## glassy InGaZnO4, Zn atom (neighbours O at 1.93, 1.97, 2.01 and 2.10 Å; nearest metal Zn at 3.05 Å; 4.52 Å from the defect) at an O vacancy holding one H (charge 0; as H on metal; the missing O was bonded to 2 Ga and 1 Zn; nearest metals Ga at 1.9 Å, Zn at 2.5 Å, Ga at 2.9 Å, Ga at 3.0 Å and In at 3.6 Å)
HSE06 on r2SCAN geometries results
remark: a learned potential made the glass; this form is never the stable one in HSE06
local s spin magnetization inside the PAW sphere: 0.003 electrons
p component of the local spin magnetization in the PAW sphere: 0.003 electrons
d-projected spin population within the atomic PAW sphere: 0.001 electrons